We ran r2SCAN on an extra Au atom in organosilicate glass (SiCOH) with one methyl group to each Si (charge 0, mean over cells) (remark: the glass is a bond-switching model; a saddle is unconfirmed) and found that its Bader charge of Au at the migration saddle point is -0.32 e, its M_tot (migration transition state) is 1 Bohr magnetons, its d_NN(Au) at the migration transition state is 2.33 Å and its E_strain of the glass (transition state of migration) is 2.08 eV.

We ran r2SCAN on an added Au atom in IrSi (Pnma) (having taken the site of one Ir, which it pushed off) and found that its Bader charge on Au is -0.43 e, its magnetic moment on the Au atom is 0 Bohr magnetons, its V_rel is 23.2 Å^3, its d_min(Au-Si) is 2.50 Å and its d_min(Au-Ir) is 2.77 Å.

When a surface Au atom (bonded to 9 Au, and to Si of the adsorbate; 0.2 Å above the adsorbate-free surface's top heavy atom) beside the adsorbed product of the step SiMe3(NMe2) → SiMe3* + NMe2* on Au(111) (clean surface) (adsorbed at a surface density of 0.86 × 10¹⁴ per cm²) is calculated with r²SCAN on r²SCAN+rVV10 geometries (remark: the real surface's full reconstruction is left out; the product may have lower forms), the initial-state Bader charge of Au (no core hole) is -0.43 e and the Bader atomic charge q(Au) in the core-hole final state, hole charge counted is -0.08 e.